Simulation summary

reaction Co(iPr-dad)2(g) + 1/2 Si2H6(g) → CoSi(s) + 2 CH3CH(CH3)NCCHNC(CH3)CH3(g) + 7/2 H2(g), iPr-dad: 1,4-diisopropyl-1,4-diazabutadiene; rev-vdW-DF2 (remark: this method missed its lab check, putting depositions too far uphill); electronic reaction energy ΔE_r: 2.22 eV; reaction free energy ΔG(T = 200 °C, p_i = 1 bar for each gas): -1.24 eV; reaction free energy ΔG(T = 300 °C, p_i = 1 bar for each gas): -1.84 eV; reaction free energy ΔG(T = 400 °C, p_i = 1 bar for each gas): -2.44 eV
gaseous LaMe3, name: trimethyllanthanum; ωB97M-V without VV10//ωB97X-D3(BJ); μ: 4.98 D
Ba3Zr2O7 (barium zirconium oxide) (space group I4/mmm, #139); r²SCAN+rVV10 (remark: this method missed its lab check; functionals give different space groups); calculated bandgap: 3.72 eV
hydrogenated a-C containing 36 atom % H (C96H54 supercell), one Kr atom, energetically preferred site in one glass model, centered 2.65 Å from the nearest atom of the unperturbed network, closest approach Kr–H at 2.71 Å; PBE0-D3(BJ) on r²SCAN+rVV10 geometries (remark: not checked against measurements; the glass is a bond-switching model); gas insertion energy E_ins (w.r.t. the free gas, negative for binding): -0.25 eV
amorphous InGaZnO4, O atom (bonded to 1 In and 3 Zn; 3.80 Å from the defect) at interstitial H (charge -1; as a hydroxyl; nearest metals Zn at 2.4 Å, Ga at 2.4 Å, Zn at 2.7 Å, In at 3.1 Å and In at 3.3 Å); LAK on r²SCAN geometries (remark: such values missed their lab check; a learned potential made the glass; metals trap two of the electrons, and in HSE06 such forms are almost never as stable as charge +1; includes a lasting rearrangement of the glass); NQCC C_Q for ¹⁷O: 2.63 MHz
Hf0.5Zr0.5O2/SiO2/(001) Si heterostructure, O atom (bonded to 2 Si at 1.60 Å with an angle of 158°; 3.0 Å into the amorphous SiO2 from the SiO2/Hf0.5Zr0.5O2 interface nearest the channel's upper face) in a stack; PBEsol ΔSCF on HSE06 geometries (remark: atoms' shifts narrowly missed their lab check; one small model of the interface); shift in oxygen 1s binding energy from the average for atoms inside the amorphous SiO2 layer atop the channel: -0.06 eV; O 1s ΔBE (initial-state part, ref. mean BE inside a-SiO2 on the top side of the channel): -0.18 eV; final-state contribution to the O 1s core-level shift relative to the mean line inside the amorphous SiO2 on the upper face of the channel: 0.12 eV
third intermediate in the aqueous cleavage of the Si-O bond of Si(OSiH3)2(NH2)-OSiH3 (a cluster model of silicon oxynitride) by H3PO4, 3 further explicit waters, etchant at 1 mol/L, associative path; at this point: adduct; ωB97M-V/SMD//B3LYP-D4; Si-O Wiberg bond order (bond to the leaving group): 0.60; IAO partial charge of the central Si: 1.80 e; net atomic charge of the leaving O from IAO population analysis: -1.02 e
(Ca, Hf)-codoped w-AlN with Ca on 16.7% and Hf on 16.7% of cation sites, unstressed, one Al32Ca8Hf8N48 SQS, uniform polarity inversion across the flat-layer hexagonal state; GGA-PBEsol (remark: the same calculation in r2SCAN+rVV10 missed its lab check; real films switch at far lower fields); intrinsic coercive field from the maximum slope of the switching path, forward: 16.3 MV/cm; backward intrinsic coercive field (maximum-slope estimate from the switching path): 15.3 MV/cm
In-Ga-Zn oxide (amorphous, 1:1:2 metal atomic ratio), O atom (bonded to 3 In; 2.87 Å from the defect) at an O vacancy (charge +2; the missing O was bonded to 3 In and 1 Zn; nearest metals In at 2.1 Å, In at 2.2 Å, Zn at 2.4 Å, In at 2.8 Å and Zn at 3.5 Å); r²SCAN (remark: such values missed their lab check; a learned potential made the glass; includes a lasting rearrangement of the glass); NQCC C_Q for ¹⁷O: 5.71 MHz; EFG asymmetry parameter η: 0.77
an isolated pair of neutral Si and Zn atoms, lowest electronic state found; scalar-relativistic r²SCAN; highest occupied one-electron energy level at an internuclear separation of 0.5 Å: -6.64 eV; highest occupied one-electron energy level at an internuclear separation of 0.6 Å: -6.62 eV; highest occupied one-electron energy level at an internuclear separation of 0.7 Å: -6.66 eV; highest occupied one-electron energy level at an internuclear separation of 0.8 Å: -6.07 eV; highest occupied one-electron energy level at an internuclear separation of 0.9 Å: -5.63 eV; highest occupied one-electron energy level at an internuclear separation of 1 Å: -5.33 eV
slab of Pca2_1 ZrO2(111) in contact on both sides with the (111) surface of short-circuited copper electrodes, 6 cation planes thick, fcc Cu strained to fit the film, abrupt single-domain model, polarization counted from cubic fluorite, planes counted from the interface that the polarization points away from; r²SCAN+rVV10 (remark: not checked against measurements; the electrode is strained by up to 5.3%); out-of-plane polar off-centering of cations relative to anions in cation plane 1: 0.14 Å; out-of-plane polar off-centering of cations relative to anions in cation plane 2: 0.16 Å; out-of-plane polar off-centering of cations relative to anions in cation plane 3: 0.16 Å; out-of-plane polar off-centering of cations relative to anions in cation plane 4: 0.16 Å; out-of-plane polar off-centering of cations relative to anions in cation plane 5: 0.16 Å; out-of-plane polar off-centering of cations relative to anions in cation plane 6: 0.20 Å
amorphous In-Ga-O with In:Ga = 3:1, O atom (bonded to 3 In and 1 Ga at 2.10 to 2.19 Å), defect-free, melt-quenched sample 4; r²SCAN with semicore states (remark: such values missed their lab check; a learned potential made the glass); NQCC C_Q for ¹⁷O: -1.48 MHz
the gas-phase reaction Zn(OtBu)2 + H2O → Zn(OH)(OtBu) + tBuOH; CCSD(T)//PBE0-D3(BJ) (remark: not checked against measurements; the saddle lies below the separated products; the reactants first form a complex; the barrier from the reactants' complex may be much higher); single-step enthalpy of the transition state relative to separated reactants at 298 K: -26.6 kJ mol⁻¹
Cl-covered cubic TaN(100) at a coverage of 15.6 Cl atoms/nm², starting from the clean surface, removal of one surface atom as TaCl5(g), 0.77 nm² supercell; RPBE//r²SCAN+rVV10 (remark: not checked against measurements; a rebuilt layer, which a real surface needn't reach; an upper bound; r2SCAN+rVV10's magnetism here may be an artefact; the slab may be too thin; the starting surface has a lower form); lowest-energy removal cost among the sites examined, any ligands taken off the surface: 3.15 eV
glassy MgAl2O4, reaction Mg-O + H2O → Mg-OH + H-O of one molecule with one Mg-O bond, single typical site, bond length 2.2 Å, first shell of target Mg: 5 O, of leaving O: 2 Al and 2 Mg, angles to the bond at O: 90°, 95°, 106°; rev-vdW-DF2 on r²SCAN+rVV10 geometries (remark: not checked against measurements; a learned potential made the glass; other bonds change too; the search is unsure in glasses with a metal); E(pre-reaction complex) − E(empty glass) − E(free molecule): 1.16 eV
gas-phase negative ion formation via e⁻ + TaOBr → TaO⁻ + Br; CCSD(T)//ωB97X-D3(BJ) (remark: not checked against measurements; a ground state's spin is unsure); thermochemical onset at 0 K: 2.66 eV
OSG (SiCOH) with one methyl group per Si atom (modeled as Si22C22O33H66), reaction Si-O + H2 → Si-H + H-O of one molecule with one Si-O bond, one bond selected for low E_TS, r = 1.63 Å, θ(Si–O–Si) = 132°, nearest neighbors of attacked Si: 3 O and 1 C, of leaving O: 2 Si; r²SCAN+rVV10 (remark: barely checked against measurements; the glass is a bond-switching model; probably about 0.2 eV too low, to judge by coupled cluster on molecules); energy of the activated complex relative to the free gas and the bare glass: 2.45 eV; E_TS − E(lowest state of the molecule beside the bond): 2.55 eV
hydroxylated α-Al2O3(0001), with 15.3 bridging OH per nm², Hf atom (in C3H8HfN; bonded to N, and to 3 O of the surface) of the adsorbed product of the step O-H* + (O)2Hf(NEtMe)2* → (O)3Hf(NEtMe)* + HNEtMe (earlier: Hf(NEtMe)4 binds at O-H and loses NEtMe as HNEtMe, then the grafted group loses NEtMe as HNEtMe to another O-H), coverage 0.73 per nm²; HSE06 ΔSCF on r²SCAN+rVV10 geometries (remark: its lab check passed, but had no case like this; its calibration, in a metal, may not carry over; the product may have lower forms; less sure for a transition metal in a compound); binding energy E_b of the hafnium 4f7/2 level with respect to the vacuum level of the surface without adsorbates (calibrated to one measured line): 19.59 eV
gas-phase dissociation Al(vinyl)2⁻ → Al(vinyl) + C2H3⁻; ωB97M-V//ωB97X-D3(BJ) (remark: not checked against measurements); ΔE_diss(0 K): 2.61 eV
S_Si substitutional defect at the Σ11 (113) symmetric [1-10]-tilt grain boundary in fluorite NiSi2, one segregated atom for every 0.72 nm² of boundary; r²SCAN (remark: not checked against measurements); solute segregation energy to the energetically preferred site from a substitutional site in bulk NiSi2 (negative if bound): -1.67 eV
In-Ga-Zn oxide (amorphous, 4:2:3 metal atomic ratio), O atom (bonded to 1 In and 3 Zn; 2.96 Å from the defect) at an O vacancy holding one H (charge +1; as H on metal; the missing O was bonded to 1 In, 1 Ga and 2 Zn; nearest metals Ga at 1.7 Å, Zn at 2.1 Å, In at 2.5 Å, Zn at 2.8 Å and Zn at 3.5 Å); r²SCAN (remark: such values missed their lab check; a learned potential made the glass); NQCC C_Q for ¹⁷O: 1.91 MHz; EFG asymmetry parameter η: 0.12
amorphous In-Ga oxide (In:Ga = 1:5), Ga atom (bonded to 4 O; 3.26 Å from the defect) at an O vacancy holding one H (charge -1; as H on metal; the missing O was bonded to 1 In and 3 Ga; nearest metals Ga at 1.5 Å, Ga at 2.1 Å, Ga at 2.1 Å, In at 2.3 Å and In at 3.5 Å); LAK on r²SCAN geometries (remark: such values missed their lab check; a learned potential made the glass; metals trap two of the electrons, and in HSE06 such forms are almost never as stable as charge +1); ⁷¹Ga quadrupolar coupling constant C_Q: 20.8 MHz
clean Ru(0001) surface versus an a-HfO2 surface with 6.7 OH groups per nm², initial uptake of (cyclopentadienyl)tris(dimethylamido)hafnium after the inhibitor thiophene (100 Pa; a full layer wherever it stays), P_prec = 10 Pa; transition-state theory on rev-vdW-DF2//r²SCAN+rVV10 (no better than guessing on published processes) (remark: this method missed its lab check on sticking probabilities; first steps on ideal surfaces, not a film's selectivity; one patch of a glass that a learned potential made; this approach missed its lab check on selectivity; uptake on Ru(0001) is rough); log10 of the uptake selectivity for Ru(0001) over HfO2 (ratio of rates) at 150 °C: -8.7; log10 of the uptake selectivity for Ru(0001) over HfO2 (ratio of rates) at 250 °C: -9.1; log10 of the uptake selectivity for Ru(0001) over HfO2 (ratio of rates) at 350 °C: -9.1
gas-phase dissociative electron attachment e⁻ + guan → (CH3)2CHNC(N(CH3)2)NC(CH3)2⁻ + H, parent molecule: the neutral radical of the N,N'-diisopropyl-2-dimethylamidoguanidinato ligand; ωB97M-V//ωB97X-D3(BJ) (remark: not checked against measurements); thermochemical onset at 0 K: 1.46 eV
In-Ga-Zn oxide (amorphous, 2:1:1 metal atomic ratio), O atom (neighbours Ga at 1.87 Å (which has 5 O), Ga at 1.89 Å (4 O), In at 2.12 Å (5 O)), pristine, quenched model 2, 1 eV broadening, energies calibrated against the measured ZnO peak; r²SCAN with half a core hole (remark: such values missed their lab check; a learned potential made the glass); O K-edge absorption onset at a cross section of 0.25 Mb: 532.59 eV; centroid energy of the O K-edge absorption spectrum between 528 and 548 eV: 538.83 eV; O K-edge XAS peak position (only peak): 535.3 eV
α-cristobalite SiO2(101) with 4.9 single silanols per nm², band of the Hf-O stretch of OH bonded to Hf (the 3rd highest in wavenumber of 3 such; 2 modes per cell) at the reacting site before the step Hf-O-H* + SiCl4 → Hf-O-SiCl3* + HCl (earlier: HfCl4 binds at O-H and loses Cl as HCl, then H2O replaces the grafted group's Cl with OH, releasing HCl (three times)), 1.6 nm² cell; rev-vdW-DF2 (remark: not checked against measurements); infrared intensity I_⊥ (per cell, field perpendicular to the surface plane): 6.2 km/mol
amorphous Ga-Zn-O with Ga:Zn = 2:1, Zn atom (neighbours O at 1.88, 1.92, 2.00 and 2.12 Å; nearest metal Ga at 2.81 Å; 7.08 Å from the defect) at an O vacancy holding one H (charge 0; as H on metal; the missing O was bonded to 2 Ga and 1 Zn; nearest metals Zn at 1.8 Å, Ga at 1.8 Å, Ga at 2.4 Å, Ga at 3.0 Å and Ga at 3.3 Å); HSE06 on r²SCAN geometries (remark: not checked against measurements; a learned potential made the glass; the isotropic part lacks core polarization; this form is never the stable one in HSE06); isotropic value of the ⁶⁷Zn hyperfine A tensor: 16.2 MHz; ⁶⁷Zn hyperfine coupling A_xx (smallest-magnitude principal value): 15.5 MHz; principal ⁶⁷Zn hyperfine coupling constant of intermediate magnitude: 15.6 MHz; principal value of A(⁶⁷Zn) with the largest magnitude: 17.4 MHz
gaseous Se(SiMe3)⁻, singlet, anion of: (trimethylsilyl)selenium; ωB97X-D3(BJ); ZPE: 3.036 eV
monoclinic HfO2 (space group P21/c, #14), Co substituting for Hf (Co_Hf), charge +2, spin 3/2, about C1 symmetry, nucleus: Co with 6 O at 1.84 to 1.97 Å, part of the defect and with the most spin; DD-PBE0 on HSE06 geometries (remark: not checked against measurements; a lower, rearranged state exists; the ground state is unsure); e²Qq/h (⁵⁹Co): -149 MHz
In-Ga-Zn oxide (amorphous, 5:1:3 metal atomic ratio), O atom (bonded to 1 In and 3 Zn; 3.79 Å from the defect) at interstitial H (charge -1; as a hydroxyl; nearest metals Zn at 2.4 Å, In at 2.6 Å, Zn at 2.6 Å, In at 2.7 Å and Zn at 2.9 Å); HSE06 on r²SCAN geometries (remark: such values missed their lab check; a learned potential made the glass; it may ionize in a larger cell; metals trap two of the electrons, and in HSE06 such forms are almost never as stable as charge +1; includes a lasting rearrangement of the glass); NQCC C_Q for ¹⁷O: 3.01 MHz
(Zn, Mo)-codoped w-AlN with Zn on 6.25% and Mo on 2.08% of cation sites, relaxed lattice parameters and positions (zero stress), one Al44Zn3MoN48 SQS, no configurational averaging; r²SCAN+rVV10; static dielectric constant in the c-plane, strain-clamped: 8.39; ε_∥(0) for E ∥ c at fixed strain: 10.39
reaction Ru(dmbd)(CO)3(g) + 5/4 CH3CH2OH(g) → Ru(s) + 5/4 dmbd(g) + 5/4 CH3CHO(g) + 3/2 CO2(g), dmbd: 2,3-dimethylbutadiene; r²SCAN+rVV10//rev-vdW-DF2 (remark: this method missed its lab check, putting depositions too far uphill); electronic reaction energy ΔE_r: 0.27 eV; reaction free energy ΔG(T = 200 °C, p_i = 1 bar for each gas): -0.96 eV; reaction free energy ΔG(T = 300 °C, p_i = 1 bar for each gas): -1.19 eV; reaction free energy ΔG(T = 400 °C, p_i = 1 bar for each gas): -1.42 eV